Calculated properties

PET-OMat-S (machine-learned potential) gives the La_Ta defect in TaWS4 (space group P-6m2, no. 187) (1-in-4 replacement) (remark: doubtful: it includes the strain energy of another functional's geometry) a ΔE_sub of 1.7 eV. PBEsol predicts that the Ag_Cd defect (next to 4 Se) in Cd5Se4Te (space group Cm, no. 8) (1-in-15 replacement) has a ΔE_sub of 1.6 eV. MACE-MPA-0 (machine-learned potential) predicts that the P_Se defect in a sheet of WSeTe (1-in-12 replacement) has a ΔE_sub of 0.4 eV. PBEsol predicts that the Zn_Al defect in W2AlGaB2 (space group C2, no. 5) (1-in-5 replacement) (remark: doubtful: it includes the strain energy of another functional's geometry) has a ΔE_sub of 0.4 eV.